the gas-phase reaction GeH3(NiPr2) → GeH4 + iPrN=CMe2 / ωB97M-V//PBE0-D3(BJ) (remark: not checked against measurements) / ΔH^‡(298 K), single step 298.1 kJ/mol / Δ‡G (one step, 298 K, 1 bar) 301 kJ/mol / Δ‡G (one step, 500 K, 1 bar) 302 kJ/mol / Δ‡G (one step, 700 K, 1 bar) 302 kJ/mol
the gas-phase reaction SiBr4 + H2S → SiBr3(SH) + HBr / PBE0-D3(BJ) (remark: not checked against measurements; the barrier from the reactants' complex may be much higher) / apparent enthalpy barrier of the single step at 298 K, relative to infinitely separated reactants 124.2 kJ/mol / entropy of activation at 298 K and 1 bar (elementary step, from separated reactants) -136 J/(mol K)
gas-phase reaction Al(N(CH3)2)2(acac) → Al(CH3C(O)CHC(CH2)O)(N(CH3)2) + HN(CH3)2, acac: acetylacetonate / RPBE//PBE0-D3(BJ) (remark: the same calculation in ωB97M-V missed its lab check on main-group barriers; the saddle lies below the separated products) / ΔH‡_298 (single step) 126.7 kJ/mol
gas-phase reaction Ga(iBu)3 → GaH(iBu)2 + Me2C=CH2 / r2SCAN-D4//PBE0-D3(BJ) (remark: the same calculation in ωB97M-V missed its lab check) / ΔH^‡(298 K), single step 109.3 kJ/mol
gas-phase reaction BiH2(OtBu) → BiH + tBuOH / r2SCAN-D4//PBE0-D3(BJ) (remark: not checked against measurements; the products need a change of spin) / ΔH^‡(298 K), single step 136.0 kJ/mol
gas-phase ligand exchange Pt(MeCp)(CH3)3 + AlI3 → Pt(MeCp)(CH3)2I + Al(CH3)I2 / ωB97M-V//ωB97X-D3(BJ) (remark: not checked against measurements) / enthalpy barrier at 298 K with respect to the free reactants on the singlet potential energy surface 44.5 kJ/mol
protolytic elimination of CH4 from SiH(CH3)3 + HI to form SiHI(CH3)2 in the gas phase / ωB97M-V//ωB97X-D3(BJ) (remark: this method missed its lab check on activation energies) / enthalpy barrier at 298 K with respect to the free reactants on the singlet potential energy surface 135.2 kJ/mol
gas-phase reaction SiH4 + HF → SiH3F + H2 / r2SCAN-D4//PBE0-D3(BJ) (remark: not checked against measurements; the barrier from the reactants' complex may be much higher) / apparent enthalpy barrier of the single step at 298 K, relative to infinitely separated reactants 112.6 kJ/mol
gas-phase reaction SiCl3(CH2CH2CH3) + Si(OH)(NH2)3 → Si(NH2)3(OSiCl2(CH2CH2CH3)) + HCl, second reactant: a molecular model of a silanol on nitride; surface modeled: silicon nitride / PW6B95-D3(BJ)//ωB97X-D3(BJ) (remark: not checked against measurements; part of the path wasn't followed, so the barrier may be higher) / enthalpy barrier at 298 K with respect to the free reactants on the singlet potential energy surface 35.8 kJ/mol
gas-phase reaction BiH2(hmds) → BiH + SiMe3(NHSiMe3), hmds: bis(trimethylsilyl)amido / CCSD(T)//PBE0-D3(BJ) (remark: not checked against measurements; the products need a change of spin) / ΔH^‡(298 K), single step 134.5 kJ/mol
gas-phase reaction Sb(OiPr)3 + NH3 → Sb(NH2)(OiPr)2 + iPrOH / ωB97M-V//PBE0-D3(BJ) (remark: not checked against measurements; the barrier from the reactants' complex may be much higher) / apparent enthalpy barrier of the single step at 298 K, relative to infinitely separated reactants 59.3 kJ/mol / single-step Gibbs energy of the transition state relative to separated reactants at 298 K and 1 bar 106 kJ/mol / single-step Gibbs energy of the transition state relative to separated reactants at 500 K and 1 bar 138 kJ/mol / single-step Gibbs energy of the transition state relative to separated reactants at 700 K and 1 bar 170 kJ/mol
gas-phase reaction ReO3Me + H2O → ReO3(OH) + CH4 / ωB97M-V//PBE0-D3(BJ) (remark: not checked against measurements; the barrier from the reactants' complex may be much higher) / apparent enthalpy barrier of the single step at 298 K, relative to infinitely separated reactants 156.9 kJ/mol / single-step Gibbs energy of the transition state relative to separated reactants at 298 K and 1 bar 200 kJ/mol / single-step Gibbs energy of the transition state relative to separated reactants at 500 K and 1 bar 230 kJ/mol / single-step Gibbs energy of the transition state relative to separated reactants at 700 K and 1 bar 260 kJ/mol
the gas-phase oxidative addition Ir(CH2CHCH2)(CO)2 + HCl → IrH(CH2CHCH2)Cl(CO)2 / PBE0-D3(BJ)//ωB97X-D3(BJ) (remark: the same calculation in ωB97M-V missed its lab check on activation energies) / enthalpy barrier at 298 K with respect to the free reactants on the singlet potential energy surface 28.3 kJ/mol
gas-phase reaction BH2(OMe) → BH + MeOH / CCSD(T)//PBE0-D3(BJ) (remark: not checked against measurements; the saddle lies below the separated products) / ΔH^‡(298 K), single step 455.8 kJ/mol
gas-phase reaction AlEt2Cl + H2O → AlEt2(OH) + HCl / CCSD(T)//ωB97M-V (remark: not checked against measurements; the saddle lies below the separated products; the reactants first form a complex; the barrier from the reactants' complex may be much higher) / apparent enthalpy barrier of the single step at 298 K, relative to infinitely separated reactants 0.7 kJ/mol
the gas-phase reaction Si(CH3)3(OC(CH3)(CHC(CH3)(O))) → Hacac + Si(CH2)(CH3)2, Hacac: acetylacetone (enol) / r2SCAN+rVV10//PBE0-D3(BJ) (remark: the same calculation in ωB97M-V missed its lab check on main-group barriers) / ΔH‡_298 (single step) 289.7 kJ/mol
gas-phase reaction HfCpCl3 + cyclo[OSiH2OSiH2OSiH2] → Hf(OSiH2OSiH2OSiH2(cyclo[CHCHCHCHCH]))Cl3, second reactant: a molecular model of a siloxane ring of three Si; surface modeled: silica / r2SCAN-D4//ωB97X-D3(BJ) (remark: not checked against measurements) / enthalpy barrier at 298 K with respect to the free reactants on the singlet potential energy surface 168.4 kJ/mol
gas-phase oxidative addition WCp2 + NH3 → WH(NH2)Cp2 / PW6B95-D3(BJ)//ωB97X-D3(BJ) (remark: the same calculation in ωB97M-V missed its lab check on activation energies; strong spin-orbit coupling is left out) / ΔH‡ (298 K, triplet path, vs. separated reactants) 139.8 kJ/mol
gas-phase reaction SiBr2(CH3)2 → SiBr(CH2)(CH3) + HBr / ωB97M(2)//PBE0-D3(BJ) (remark: the same calculation in ωB97M-V missed its lab check on main-group barriers; the saddle lies below the separated products) / ΔH‡_298 (single step) 318.7 kJ/mol
gas-phase reaction PbEt2 → PbHEt + C2H4 / ωB97M(2)//PBE0-D3(BJ) (remark: not checked against measurements; the saddle lies below the separated products) / ΔH^‡(298 K), single step 99.1 kJ/mol
gas-phase reaction Ta(NMe2)5 + HF → TaF(NMe2)4 + HNMe2 / r2SCAN-D4//PBE0-D3(BJ) (remark: not checked against measurements; the reactants first form a complex; the barrier from the reactants' complex may be much higher) / apparent enthalpy barrier of the single step at 298 K, relative to infinitely separated reactants -49.4 kJ/mol
gas-phase reaction Rh(EtCp)(CO)2 + NH3 → Rh(NH2)(CO)2 + EtCpH / CCSD(T)//PBE0-D3(BJ) (remark: not checked against measurements; the saddle lies below the separated products; the barrier from the reactants' complex may be much higher) / apparent enthalpy barrier of the single step at 298 K, relative to infinitely separated reactants 129.8 kJ/mol
gas-phase reaction SiH3OCH3 → SiHOCH3 + H2 / rev-vdW-DF2//PBE0-D3(BJ) (remark: the same calculation in ωB97M-V missed its lab check on main-group barriers) / ΔH‡_298 (single step) 231.9 kJ/mol
abstraction reaction MoOCl3 + CH3 → MoOCl2 + CH3Cl in the gas phase / r2SCAN-D4//ωB97X-D3(BJ) (remark: the same calculation in ωB97M-V missed its lab check on activation energies) / ΔH‡ (298 K, triplet path, vs. separated reactants) 13.5 kJ/mol
gas-phase reaction TeEt2 + HF → TeEtF + C2H6 / ωB97M(2)//PBE0-D3(BJ) (remark: not checked against measurements; the barrier from the reactants' complex may be much higher) / apparent enthalpy barrier of the single step at 298 K, relative to infinitely separated reactants 217.6 kJ/mol
gas-phase reaction BiH3 + H2O → BiH2(OH) + H2 / r2SCAN-D4//PBE0-D3(BJ) (remark: not checked against measurements; the barrier from the reactants' complex may be much higher) / apparent enthalpy barrier of the single step at 298 K, relative to infinitely separated reactants 134.2 kJ/mol
gas-phase protolysis Mo(CH2CHCH2)Cp(CO)2 + N2H4 → Mo(NH2NH)Cp(CO)2 + CH3CHCH2 / r2SCAN-D4//ωB97X-D3(BJ) (remark: the same calculation in ωB97M-V missed its lab check on activation energies) / enthalpy barrier at 298 K with respect to the free reactants on the singlet potential energy surface 78.6 kJ/mol
gas-phase reaction Mo(CO)5 + Si(OH)(OSiH3)3 → MoH(OSi(OSiH3)3)(CO)5, second reactant: a molecular model of a lone silanol; surface modeled: silica / PBE0-D3(BJ)//ωB97X-D3(BJ) (remark: not checked against measurements) / enthalpy barrier at 298 K with respect to the free reactants on the singlet potential energy surface 70.1 kJ/mol
gas-phase abstraction Ni(tmeda)Cl2 + CH3 → Ni(CH3N(CH2)CH2CH2N(CH3)CH3)Cl2 + CH4, tmeda: tetramethylethylenediamine / ωB97M-V//ωB97X-D3(BJ) (remark: this method missed its lab check on activation energies; spin-contaminated) / 298 K activation enthalpy for the doublet channel measured from the separated-reactant asymptote 111.9 kJ/mol
gas-phase reaction SiH4 + NH3 → SiH3(NH2) + H2 / CCSD(T)//PBE0-D3(BJ) (remark: not checked against measurements; the barrier from the reactants' complex may be much higher) / apparent enthalpy barrier of the single step at 298 K, relative to infinitely separated reactants 181.3 kJ/mol
gas-phase protolysis CoCp(CO)2 + CH3OH → Co(CH3O)(CO)2 + CpH / PBE0-D3(BJ)//ωB97X-D3(BJ) (remark: the same calculation in ωB97M-V missed its lab check on activation energies) / enthalpy barrier at 298 K with respect to the free reactants on the singlet potential energy surface 142.1 kJ/mol
silyl-transfer reaction NbCl5 + SiHCl3 → Nb(SiCl3)Cl4 + HCl in the gas phase / r2SCAN-D4//ωB97X-D3(BJ) (remark: not checked against measurements) / enthalpy barrier at 298 K with respect to the free reactants on the singlet potential energy surface 121.7 kJ/mol